| crystal | space group | method | result |
|---|---|---|---|
| monoclinic RbYP₄O₁₂ | P2₁/c, no. 14 | HSE06 | calculated bandgap 7.58 eV |
| orthorhombic Lu₂YSiC | Cmcm, no. 63 | PBEsol | shear modulus G 56 GPa; Young modulus 138 GPa |
| tetragonal HfPt₄ | P4/m, no. 83 | r²SCAN | bulk modulus B 251 GPa |
| tetragonal ZnMnSnO₄(001) slab | P4₁22, no. 91 | r²SCAN | adsorption energy of intact NH₃ (r²SCAN) -0.62 eV |